CaTlTeI, Se substituting for I in a sheet, 1 in 9 by PBEsol (remark: doubtful) -> electron affinity (EA) 5.7 eV
Fe6Ga2N [P4/mmm], O substituting for N, 1 in 4 by r2SCAN -> substitution energy -1.0 eV
Sc4RuAg [P4/mmm], neutral Ag vacancy, 24-atom cell by HISS -> near-Fermi-level density of states (DOS, window half-width ≈ 0.4 eV) 0.516 states/eV per atom
IrSr<sub>3</sub>O<sub>6</sub> [P2<sub>1</sub>/c, monoclinic], neutral Sr vacancy (V<sub>Sr</sub>) (8-fold site), 40-atom cell, μ<sub>i</sub> = μ<sub>i</sub>(pure element) by SOGGA (remark: not the ground state; doubtful: it includes the strain energy of another functional's geometry) -> E<sub>form</sub> 6.6 eV
Bi<sub>2</sub>MgSrCs<sub>2</sub> [P-4m2, tetragonal], neutral Sr vacancy (V<sub>Sr</sub>), 24-atom cell, μ<sub>i</sub> = μ<sub>i</sub>(pure element) by r2SCAN -> E<sub>form</sub> 3.5 eV
BiCuYb [Cmc2<sub>1</sub>, orthorhombic] by r2SCAN -> lattice parameter along the a axis 4.608 Å, cell length b 7.980 Å, cell length c 7.545 Å
Al<sub>3</sub>Ga<sub>5</sub>As<sub>4</sub>Sb<sub>4</sub> [Cm, monoclinic], neutral Al vacancy (V<sub>Al</sub>) (site 3 of 3), 32-atom cell, μ<sub>i</sub> = μ<sub>i</sub>(pure element) by HSE06 (remark: doubtful: it includes the strain energy of another functional's geometry) -> E<sub>form</sub> 3.8 eV
Ce<sub>2</sub>Br<sub>5</sub> [P2<sub>1</sub>/m, monoclinic] by r2SCAN -> maximum local spin moment 1.324 μ_B